Calculated properties

Task: estimate the DFT-r2SCAN result for Ca2NiSbO6 in Fm-3m.
Answer: cell volume per atom 11.4 A^3/atom